Crystal  System  Method  Remark  Result
CH3NC(CH3)NC on Ru(10-15)  -  r2SCAN+rVV10//rev-vdW-DF2  the same calculation in rev-vdW-DF2 missed its lab check  formation energy relative to CH4(g), NH3(g) and H2(g) 3.66 eV
Mo(111) slab with adsorbed Al(acac)(CH3)  acac: acetylacetonate  RPBE//rev-vdW-DF2  the same calculation in rev-vdW-DF2 missed its lab check  formation energy relative to Al(s), CH4(g), H2O(g) and H2(g) 3.86 eV